- the aqueous cleavage of the Si-H bond of SiH2(NH2)-H (a cluster model of hydrogen-rich nitride or polysilazane) by OH⁻, 3 further explicit waters, etchant at 1 mol/L, associative path: LC-ωPBE-D3(BJ)/SMD//B3LYP-D4 (remark: this method missed its lab check) ΔG(separated reactants → adduct IM3) at 25 °C 15.6 kJ mol⁻¹, TS4 Gibbs energy ΔG referenced to the separate reactants at 25 °C (Si–H bond rupture) 44.8 kJ mol⁻¹, fourth-intermediate Gibbs energy measured from the separated reactants, with the bond broken and a new group on the center, 25 °C 15.8 kJ mol⁻¹, Gibbs energy of the fifth transition state relative to the separated reactants (Si-N breaks and 2 H transfers, 25 °C) 22.8 kJ/mol, ΔG of the product complex vs. separated reactants (25 °C) -71.4 kJ mol⁻¹
- reaction in water of the HF2⁻ anion with the silicon nitride model compound Si(NHSiH3)2(NH2)-NHSiH3 to break the Si–N bond, 3 additional explicit water molecules, 1 M etchant, associative mechanism: LC-ωPBE-D3(BJ)/SMD//B3LYP-D4 (remark: this method missed its lab check) ΔG(separated reactants → adduct IM3) at 25 °C 47.2 kJ mol⁻¹, Gibbs free energy of the fourth intermediate (adduct) relative to the separated reactants at 25 °C 15.3 kJ mol⁻¹
- Si–N bond cleavage in Si(NHSiH3)(OH)2-NHSiH3 (silicon nitride cluster model) via acid hydrolysis with aqueous H3O⁺, 3 additional explicit water molecules, 1 M etchant, associative mechanism: PBE0-D3(BJ)/SMD//B3LYP-D4 (remark: this method missed its lab check) ΔG(separated reactants → adduct IM3) at 25 °C 42.7 kJ mol⁻¹, Gibbs free energy of the fourth intermediate (adduct) relative to the separated reactants at 25 °C -0.9 kJ mol⁻¹